DFT-HSE06 predicts that Pb3CdI8 (P3m1) has a calculated band gap of 1.90 eV.